DFT results

| compound | symmetry | case | functional | remark | result | experimental value |
|---|---|---|---|---|---|---|
| Nb2Pd3Ag | P4mm | in the Hf2Pd3Ag lattice | r2SCAN | - | calculated energy gap 0.0 eV | - |
| VPd7Ge2 | I4/mmm | - | PBEsol | - | magnetization M 0.1 μ_B/atom | - |
| LaPd4Al2 | I4/mmm | - | MACE-MPA-0 (machine-learned potential) | - | E_form -0.8 eV per atom | - |
| Fe3Ir | P63/mmc | +3% equibiaxial strain in (0001), other strain components zero | vdW-DF-cx | - | average DOS within approximately ±0.2 eV of the Fermi level 1.337 states/eV per atom | - |
| NaSbV4O12 | P-1 | +3% equibiaxial strain in (001), other strain components zero | PBEsol | doubtful | hole eff. mass (directional harmonic avg.) 4.944 m_0 | - |
| RhCoZnAl | F-43m | - | PBEsol | without LO-TO splitting | highest optical phonon frequency at Γ 322 cm⁻¹ | - |
| B2 PdIn | - | (111) biaxial strain, ε = +1.5% | LAK | - | volume per atom 19 A^3/atom | - |
| LiNiGa6 | P4/mmm | - | HSE06 | - | volume per atom 17 A^3/atom | - |
| TiAlS3 | Pnma | - | PBEsol | - | E_form -1.1 eV per atom | - |
| Fe6PtNi | P4/mmm | P4/mmm ordering, 33% unlike pairs | MS-B86bl | - | magnetization M 2.2 μ_B/atom | - |
| Ca2AlBiO6 | I4/m | - | SevenNet-0 (machine-learned potential) | without LO-TO splitting | highest optical phonon frequency at Γ 667 cm⁻¹ | - |
| Nb4W5Co | P4/mmm | - | PBEsol | - | spectral reflectance at 589 nm 62.10 %; n at 589 nm 3.064; extinction coefficient κ (λ = 589 nm) 3.977; n at 193 nm 1.134; extinction coefficient κ (λ = 193 nm) 3.101 | - |
| USi3 | Pm-3m | - | PBEsol | - | average DOS within approximately ±0.2 eV of the Fermi level 0.757 states/eV per atom; ⟨v_F⟩ 4.470 10⁵ m/s; G_H 111.4 GPa; isotropic Young's modulus in the Voigt–Reuss–Hill (VRH) scheme 266.7 GPa; C11 269.0 GPa; C12 85.59 GPa | - |
| La2PdAuO6 | R-3 | - | r2SCAN | - | calculated energy gap 0.0 eV | - |
| Al3S4 | Fd-3m | - | PBEsol | - | average DOS within approximately ±0.4 eV of the Fermi level 0.240 states/eV per atom; energy per atom referenced to the C2/m structure -16.16 meV atom⁻¹ | - |
| CdSn3O4 | I4mm | - | r2SCAN+D3(BJ) | - | E_form -1.3 eV per atom | - |
| NiCuAl | Imma | - | PBEsol | without LO-TO splitting | highest optical phonon frequency at Γ 568 cm⁻¹ | - |
| C26H8Br2F14N2O4 | P-1 | at 1 GPa | r2SCAN+rVV10 | doubtful | hole eff. mass (directional harmonic avg.) 4.712 m_0 | - |
| La2CuIrAs2O2 | P-4m2 | (001) biaxial strain, ε = -1.5% | TM | - | average DOS within approximately ±0.2 eV of the Fermi level 0.427 states/eV per atom | - |
| hashemite (BaCrO4) | - | - | SG4 | - | photon energy at which the absorption coefficient reaches 10 μm⁻¹ 2.864 eV; spectral reflectance at 589 nm 18.17 %; n at 589 nm 2.486; extinction coefficient κ (λ = 589 nm) 0.000; n at 193 nm 2.015; extinction coefficient κ (λ = 193 nm) 1.600 | refractive index 1.96 (hashemite, at 589 nm, orthorhombic) |
| AgNaIn2Te4 | I-4 | in the AgCuIn2Te4 lattice | r2SCAN | - | calculated minimum direct band gap 1.414 eV | - |
| Sn2SeTe | - | sheet | r2SCAN | - | calculated energy gap 1.1 eV | - |
| Pt5Ag3 | R-3m | - | r2SCAN | doubtful | unit-cell edge length c 14.01 Å | - |
| InAl3As4 | P2/c | - | HSE06 | - | average DOS within approximately ±0.4 eV of the Fermi level 0.338 states/eV per atom | - |